We ran rev-vdW-DF2 on SnO (Cmc21) (at 2 GPa) and found that its conduction-band effective mass is 0.26 m_0.